* tetragonal Zr5VRu4 (101) [P4/mmm], 12.7 Å thick film: GGA-PBEsol (remark: doubtful) surface energy σ 2.70 J/m²
* D03 Ta3W (110), 9.2 Å thick film: HSE12 work function 4.96 eV
* CdZn4S5 [Imm2], (100) surface, 7.7 Å film: HSEsol ionization potential (IP) 6.75 eV
* In2GaAl3Sb6 [Pm], neutral Sb vacancy (site 5 of 6), 24-atom cell: r²SCAN computed E_LUMO − E_HOMO 0.000 eV
* Ni2In2Bi [P3m1], (11-20) surface, 6.6 Å film: HSE work function 4.29 eV
* Bi3Sb3O3AsS5 [Cm], far pair: TM (remark: doubtful: it includes the strain energy of another functional's geometry) binding energy E_b of the defect pair (negative for attraction) 1.033 eV
* trigonal BaRuIrO6 [P312]: MACE-MPA-0 (machine-learned potential) volume per atom 15.8 Å3/atom
* orthorhombic distrontium stannate [Cmce], Bi at the Sn position, 1/4 substitution: MACE-MPA-0 (machine-learned potential) energy of substitution 2.30 eV